Fd-3m Ge(110) on P-4m2 InGaP2(100) [zincblende (110)], fit 3 / r²SCAN+rVV10 with dielectric-dependent hybrid r²SCAN band edges (remark: this method missed its lab check) / valence offset (film less substrate) 0.97 eV / conduction offset (film less substrate) -0.32 eV
cubic CdSe(110) on a NaI(100) substrate / r²SCAN+rVV10 with HSE06 band edges / valence offset (film less substrate) 0.53 eV / conduction offset (film less substrate) -2.55 eV